{"compound": "Hg3S2Te", "space_group": "Cm", "method": "AM05", "calculated VBM–CBM gap [eV]": 0.00}